Simulation summary

tetragonal PdIn2F5 (space group P4/mmm) (+2% (001) biaxial strain, out-of-plane dimension fixed) was studied in PBEsol (remark: doubtful: the k-mesh, or the interpolation on it, may be too coarse), where its reflectance at 589 nm equals 5.511 %, its refractive index at 589 nm equals 1.600 and its extinction coefficient at 589 nm equals 0.114.

Within GW (G0W0@HSE06), CuAl3In2Se8 (space group P-4) is found to have a reflectance at 589 nm of 21.77 %, a refractive index at 589 nm of 2.747, an extinction coefficient at 589 nm of 0.073, a refractive index at 193 nm of 2.777 and an extinction coefficient at 193 nm of 1.539.

Nb (space group Im-3m) (+1.6% biaxial strain in the (110) plane) was studied in r2SCAN, where its reflectance at 589 nm equals 54.12 %, its extinction coefficient at 589 nm equals 3.181, its refractive index at 193 nm equals 0.799 and its extinction coefficient at 193 nm equals 2.956. As measured, unstrained Nb (Im-3m) has a refractive index of 3 (at 632.8 nm, ellipsometry).

Within HSE06+BSE, rhombohedral lead zirconate (space group R-3c) (applied [1-100]–[0001] shear of +1.5%) is found to have a reflectance at 589 nm of 20.22 % and a refractive index at 589 nm of 2.634. In the lab, unstrained PbZrO3 (Pbam) shows a refractive index of 2.2 (at 589 nm, greatest principal value).

HgZnTe2 (space group P3m1) was studied in PBEsol, where its reflectance at 589 nm equals 35.75 %, its refractive index at 589 nm equals 3.835, its extinction coefficient at 589 nm equals 0.706, its refractive index at 193 nm equals 1.261 and its extinction coefficient at 193 nm equals 2.155.

Within r2SCAN, rhombohedral GaAl2B2Sb5 (space group R3m) is found to have a reflectance at 589 nm of 38.56 %, a refractive index at 589 nm of 4.163, an extinction coefficient at 589 nm of 0.669, a refractive index at 193 nm of 1.012 and an extinction coefficient at 193 nm of 2.565.

tetragonal Au2Ag2Ga (space group P4/mbm) (under uniaxial strain of -2% in the [110] direction) was studied in PBEsol, where its reflectance at 589 nm equals 77.28 %, its refractive index at 589 nm equals 1.080, its extinction coefficient at 589 nm equals 3.833, its refractive index at 193 nm equals 1.225 and its extinction coefficient at 193 nm equals 1.437.

tetragonal CePtSi (space group I41md) (3 GPa) was studied in r2SCAN, where its reflectance at 589 nm equals 55.53 %, its refractive index at 589 nm equals 2.481, its extinction coefficient at 589 nm equals 3.194, its refractive index at 193 nm equals 1.583 and its extinction coefficient at 193 nm equals 2.037.

orthorhombic LaY2RhPd2In3 (space group Amm2) was studied in r2SCAN, where its reflectance at 589 nm equals 46.13 %, its refractive index at 589 nm equals 2.874, its extinction coefficient at 589 nm equals 2.516, its refractive index at 193 nm equals 1.174 and its extinction coefficient at 193 nm equals 1.779.

Within r2SCAN, hexagonal Ta5Ni (space group P63/mmc) is found to have a reflectance at 589 nm of 59.78 %, a refractive index at 589 nm of 3.311, an extinction coefficient at 589 nm of 3.787, a refractive index at 193 nm of 1.955 and an extinction coefficient at 193 nm of 2.737.

Ti2Co4GeAl (space group P4/mmm) was studied in r2SCAN, where its reflectance at 589 nm equals 52.49 %, its refractive index at 589 nm equals 5.249, its extinction coefficient at 589 nm equals 2.267, its refractive index at 193 nm equals 1.605 and its extinction coefficient at 193 nm equals 2.111.

tetragonal BaV4O6 (space group P4/mmm) was studied in r2SCAN (remark: doubtful), where its reflectance at 589 nm equals 49.63 % and its extinction coefficient at 589 nm equals 2.752.

Within r2SCAN, trigonal CoAg4Cu5 (space group P3m1) is found to have a reflectance at 589 nm of 72.78 %, a refractive index at 589 nm of 1.227, an extinction coefficient at 589 nm of 3.616, a refractive index at 193 nm of 0.946 and an extinction coefficient at 193 nm of 1.497.

Cr4Mo3 (space group C2/m) (+2.25% biaxial strain in the (001) plane) was studied in PBEsol, where its reflectance at 589 nm equals 62.71 %, its refractive index at 589 nm equals 3.700 and its refractive index at 193 nm equals 0.792.

Within PBEsol, tetragonal Ge5S2SeTe2 (space group I4mm) is found to have a reflectance at 589 nm of 64.99 %, a refractive index at 589 nm of 4.139, an extinction coefficient at 589 nm of 4.569, a refractive index at 193 nm of 1.203 and an extinction coefficient at 193 nm of 2.126.

Pd2Cu2Sn (space group C2/m) (+2% biaxial strain in the (001) plane) was studied in PBEsol, where its reflectance at 589 nm equals 54.99 %, its refractive index at 589 nm equals 1.843, its extinction coefficient at 589 nm equals 2.881, its refractive index at 193 nm equals 1.542 and its extinction coefficient at 193 nm equals 1.829.

epsilon-iron monosilicide (-4.5% isotropic strain within the (110) plane) was studied in LDA (remark: doubtful: the pseudopotential, basis or grid may have caused an error), where its reflectance at 589 nm equals 40.69 %, its refractive index at 589 nm equals 3.766, its extinction coefficient at 589 nm equals 1.638, its refractive index at 193 nm equals 3.590 and its extinction coefficient at 193 nm equals 1.708.

tetragonal HfAg (space group P4/nmm) was studied in rSCAN, where its reflectance at 589 nm equals 55.76 %, its refractive index at 589 nm equals 3.802, its extinction coefficient at 589 nm equals 3.364, its refractive index at 193 nm equals 1.779 and its extinction coefficient at 193 nm equals 1.784.

monoclinic In3GaP3Sb (space group Cm) was studied in revTPSS, where its reflectance at 589 nm equals 39.10 %, its refractive index at 589 nm equals 4.059, its extinction coefficient at 589 nm equals 1.033, its refractive index at 193 nm equals 1.010 and its extinction coefficient at 193 nm equals 2.389.

Within PBEsol, Nb3Co2NiSi3 (space group P3m1) (+1% uniaxial strain along [0001]) is found to have a reflectance at 589 nm of 53.58 %, a refractive index at 589 nm of 4.884, an extinction coefficient at 589 nm of 2.732, a refractive index at 193 nm of 1.452 and an extinction coefficient at 193 nm of 2.624.

Within HSE06, tetragonal Cs5AuO2Te (space group P4/mmm) is found to have a reflectance at 589 nm of 10.64 %, a refractive index at 589 nm of 1.968, an extinction coefficient at 589 nm of 0.000, a refractive index at 193 nm of 1.463 and an extinction coefficient at 193 nm of 0.555.

monoclinic NaBe2Zn2P3 (space group C2/m) (R-3m ordering, 67% unlike pairs) was studied in HSE06, where its reflectance at 589 nm equals 28.00 %, its refractive index at 589 nm equals 3.244, its extinction coefficient at 589 nm equals 0.096, its refractive index at 193 nm equals 1.612 and its extinction coefficient at 193 nm equals 3.086.

Within r2SCAN, cubic Ti4B3C (space group Pm-3m) (constrained to the Hf4B3C lattice) is found to have a reflectance at 589 nm of 42.38 %, a refractive index at 589 nm of 2.749, an extinction coefficient at 589 nm of 2.243, a refractive index at 193 nm of 1.274 and an extinction coefficient at 193 nm of 2.309.

monoclinic Sc2CuC2 (space group C2/m) was studied in PBEsol (remark: doubtful: two programs disagree under PBEsol), where its reflectance at 589 nm equals 39.95 %, its refractive index at 589 nm equals 2.691 and its extinction coefficient at 589 nm equals 2.074.

CdSn2Se3 (space group I4/mmm) was studied in LDA, where its reflectance at 589 nm equals 61.60 %, its refractive index at 589 nm equals 4.322, its extinction coefficient at 589 nm equals 4.086, its refractive index at 193 nm equals 1.278 and its extinction coefficient at 193 nm equals 1.639.

trigonal Nb3TiC2N2 (space group P3m1) was studied in r2SCAN, where its reflectance at 589 nm equals 41.80 %, its refractive index at 589 nm equals 3.637, its extinction coefficient at 589 nm equals 1.869, its refractive index at 193 nm equals 2.265 and its extinction coefficient at 193 nm equals 2.152.

Within PBEsol, tetragonal YHf4Ni5 (space group P4/mmm) (remark: doubtful: two programs disagree under PBEsol) is found to have a reflectance at 589 nm of 45.80 %, a refractive index at 589 nm of 2.592, an extinction coefficient at 589 nm of 2.495 and an extinction coefficient at 193 nm of 2.419.

cubic magnesium selenide (space group I-43m) was studied in G0W0+BSE, where its reflectance at 589 nm equals 11.00 % and its refractive index at 589 nm equals 1.993. Experiment gives MgSe (phase not stated) a refractive index of 2.44 (at 589 nm).

InGa4AlN6 (space group P3) (-1.5% uniaxial strain along [0001]) was studied in HSE06+BSE, where its reflectance at 589 nm equals 18.06 % and its refractive index at 589 nm equals 2.478.

wadsleyite (magnesium orthosilicate) (space group Imma) (10 GPa) was studied in HSE06+BSE, where its reflectance at 589 nm equals 7.089 % and its refractive index at 589 nm equals 1.726. As measured, Mg2SiO4 (β, Imma) at ambient pressure has a refractive index of 1.702 (polycrystal, at 589 nm, mean index, very fine-grained pseudo-isotropic sample).

Hf3Au5 (space group P4/mmm) was studied in PBEsol, where its reflectance at 589 nm equals 47.31 %, its refractive index at 589 nm equals 3.389, its extinction coefficient at 589 nm equals 2.543, its refractive index at 193 nm equals 1.689 and its extinction coefficient at 193 nm equals 2.480.

Within r2SCAN, monoclinic V2Ni7 (space group C2/m) is found to have a reflectance at 589 nm of 67.56 %, a refractive index at 589 nm of 3.304, an extinction coefficient at 589 nm of 4.713, a refractive index at 193 nm of 1.134 and an extinction coefficient at 193 nm of 1.882.